DFT results

orthorhombic strontium zirconate (Pnma), (001) face, 8.6 Å thick film / GGA-PBEsol / conduction band minimum below the vacuum level 2.25 eV